With r2SCAN+rVV10 shifted to the HSE06 gap, we obtain for Cs3PrY2Se6 (space group #12) (remark: 4f levels left out) an onset of direct absorption at 1 per μm of 3.25 eV, a calculated onset above band gap of 0.64 eV, an onset of direct absorption at 10 per μm of 3.35 eV, a direct absorption at 589 nm of 0.00 per μm and an efficiency of an ideal solar cell 0.5 μm thick by direct absorption of 2.2 %.

With r2SCAN shifted to the HSE06 gap, we obtain for KNbO2F2 (space group #11) an onset of direct absorption at 1 per μm of 4.86 eV, a calculated onset above band gap of 0.58 eV, an onset of direct absorption at 10 per μm of 4.92 eV, a direct absorption at 589 nm of 0.00 per μm and an efficiency of an ideal solar cell 0.5 μm thick by direct absorption of 0.0 %.